| crystal | symmetry | case | method | min. optical phonon freq. at Γ (imag. as negative) [cm-1] |
|---|---|---|---|---|
| Au4In3Sn3Sb2 | No. 160 | - | PET-OMAD-S (machine-learned potential) | 12.49 |
| Zr2I5Cl | No. 38 | - | PET-OMat-S+D3(BJ) (machine-learned potential) | 39.99 |
| Pb9Sb8S21 | C2/c | +1.12% shear strain between [100] and [010] | PBEsol | 11.28 |
| GaBiS4 | No. 65 | - | MACE-MPA-0 (machine-learned potential) | -59.17 |